Computed values

[r²SCAN] HfRu3Ga2 (No. 164): interband ε2 at 0.5 eV = 56, interband ε2 at 0.75 eV = 27, interband ε2 at 1 eV = 16, interband ε2 at 1.25 eV = 13, interband ε2 at 1.5 eV = 13, interband ε2 at 2 eV = 18
[r²SCAN] La3Cu2Al4 (No. 12): closest Cu–Al contact distance = 2.45 Å, closest La–Cu contact distance = 3.13 Å, closest La–Al contact distance = 3.21 Å
[r²SCAN] Ta4Cr3Mn (No. 123): mean Ta Bader volume = 15.8 Å³, mean Cr Bader volume = 13.3 Å³, mean Mn Bader volume = 14.1 Å³
[r2SCAN+U] CoSn3(PO4)4 (No. 6): volume = 13 Å^3/atom
[r²SCAN] Ti4Ni15Ga (No. 123): closest Ti–Ni contact distance = 2.49 Å, closest Ni–Ga contact distance = 2.50 Å, distance between nearest nickel atoms = 2.50 Å
[HSE] MgZnTe2 (R3m): calculated minimum direct energy gap = 2.34 eV, calculated SOC-corrected band gap = 2.04 eV, calculated minimum vertical band gap in the presence of SOC = 2.04 eV
[r²SCAN] CuAuGa2O4 (No. 187): me* = 0.47 mₑ
[r²SCAN] BiPt2O4 (No. 88): mean atoms-in-molecules (AIM) charge on Bi = 2.03 e, mean atoms-in-molecules (AIM) charge on Pt = 1.03 e, mean atoms-in-molecules (AIM) charge on O = -1.02 e
[r²SCAN] Zr3SiC (No. 63): optical dielectric constant (real part, 633 nm) = 5.3, imaginary part of the dielectric function at 633 nm = 15
[r2SCAN+rVV10] K2NaZn2H5C4O14 (P21/c): me* = 0.69 mₑ
[r²SCAN] Ca3Zn4Al7 (No. 12): interband ε2 at 0.5 eV = 84, interband ε2 at 0.75 eV = 56, interband ε2 at 1 eV = 45, interband ε2 at 1.25 eV = 34, interband ε2 at 1.5 eV = 29, interband ε2 at 2 eV = 25
[r²SCAN] Ta4GaC2As (No. 187): reflectivity at 450 nm = 48 %, reflectivity at 550 nm = 47 %, reflectivity at 633 nm = 50 %, reflectivity at 650 nm = 51 %
[r²SCAN] TiTa3Se6 (No. 182): Js = 0.059 T, electron spin polarisation at εF = 80 %
[r2SCAN+rVV10] LiIn(IO3)4 (No. 2): 24 component of the elastic stiffness tensor in Voigt notation = -12.7 GPa, 25 component of the elastic stiffness tensor in Voigt notation = 8.4 GPa, 26 component of the elastic stiffness tensor in Voigt notation = -2.9 GPa, 34 component of the elastic stiffness tensor in Voigt notation = -13.9 GPa, 35 component of the elastic stiffness tensor in Voigt notation = -1.3 GPa, 36 component of the elastic stiffness tensor in Voigt notation = 5.4 GPa
[r²SCAN] MgAgAu2 (No. 139): optical dielectric constant (real part, 633 nm) = -15, imaginary part of the dielectric function at 633 nm = 9.4
[r²SCAN] Y2Rh6BC (No. 225): volume = 14 Å^3/atom
[r²SCAN] ZrNiIr (Imma): volume = 15 Å^3/atom
[r2SCAN+rVV10] Rb2NpI6 (No. 148): 4p orbital population per Rb atom (occupied states) = 6.0, normalized first moment of the occupied Rb 4p projected density of states about the VBM = -10.09 eV, 6d orbital population per Np atom (occupied states) = 2.4, 5f orbital population per Np atom (occupied states) = 4.0, normalized first moment of the occupied Np 5f projected density of states about the VBM = -0.60 eV, 5p orbital population per I atom (occupied states) = 5.3
[r²SCAN] Ba4SrZn (No. 123): volume = 54 Å^3/atom
[r²SCAN] La3ZnAlS7 (P63): G = 28.8 GPa, elastic modulus (E) = 74.4 GPa, transverse contraction ratio = 0.29, mass density = 4.35 g/cm³, bulk modulus B = 57.5 GPa, universal elastic anisotropy index = 0.96
[r²SCAN] IrZn3 (No. 194): volume = 14 Å^3/atom
[r²SCAN] Y2Ag3Au (No. 99): closest Y–Ag contact distance = 2.98 Å, distance between nearest silver atoms = 2.99 Å, closest Y–Au contact distance = 2.99 Å
[r²SCAN] NiPt2Te4 (C2/m): Ni 3d contribution to N(EF) in states per eV per Ni atom = 0.57, Pt 5d contribution to N(EF) in states per eV per Pt atom = 0.32, Te 5s contribution to N(EF) in states per eV per Te atom = 0.040, Te 5p contribution to N(EF) in states per eV per Te atom = 0.40
[r²SCAN] BaAg6Sb2 (No. 123): 5p orbital population per Sb atom (occupied states) = 4.2, EF-referenced center of mass of the occupied Sb 5p partial DOS = -2.63 eV